Formula; Symmetry; Functional; Energy of mixing from In3GaPSb3 and Al3GaPSb3 in the Amm2 structure [meV/atom]
AlIn2GaPSb3; Pm, monoclinic; HISS+SOC; 16.80